Simulation summary

| formula | symmetry | case | theory | remark | result |
|---|---|---|---|---|---|
| BiSF | P63mc | on the lattice of BiSeF | DD-RSH-CAM | - | calculated bandgap energy 2.59 eV |
| CaSnC₂O₆ | R-3 | (0001) biaxial strain, ε = +3% | QSGW | - | calculated bandgap energy 6.78 eV |
| Sr₂Pt₄SnGeSi₂ | P-4m2 | under 16 GPa | TASK | - | DOS within ~0.2 eV of EF 0.331 states/eV per atom |
| Fe₂Co₄Pd | R3m | - | MACE-MPA-0 (machine-learned potential) | - | B0 171 GPa |
| Ba₃IrO₆ | C2/m | - | hybrid DFT (HSE06) | - | d_min(Ir–first shell) 1.933 Å; maximum distance from Ir to its first-shell neighbors 1.936 Å |
| Cd₅NiO₆ | P31m | - | hybrid DFT (HSE06) | doubtful: the run may have ended in a false, metastable or unconverged electronic or spin state | calculated bandgap energy 0.00 eV |
| Zr₂NbCo₂ | Immm | - | DFT-PBEsol | - | unit-cell parameter a 3.779 Å; lattice parameter b 5.297 Å; c 8.209 Å; mass per unit volume 7.947 g/cc; mean nearest-neighbour distance 2.539 Å |
| In₃GaAs₂Sb₂ | Pmm2 | ε_biax = +3% in the (001) plane, all other strains zero | DFT (r2SCAN) | - | strain energy 18.02 meV atom⁻¹; mean biaxial stress (tension positive) 3.011 GPa |